DFT results

Crystal & System & Theory & Remark & ⁶⁹Ga principal hyperfine coupling constant (smallest in magnitude) [MHz] & ⁶⁹Ga principal hyperfine coupling constant (second largest in magnitude) [MHz] & ⁶⁹Ga principal hyperfine coupling constant (largest in magnitude) [MHz] \\
\hline
GaN (gallium nitride) & Mn$_\text{Ga}$, charge -1, spin 5/2, about C3v symmetry, nucleus: Ga with 4 N at 1.91 to 1.96 Å, 3.18 Å from the atom with the most spin, mean of 3 alike & HSE06 hybrid DFT & the isotropic part lacks core polarization & 7.41 & 8.13 & 9.60 \\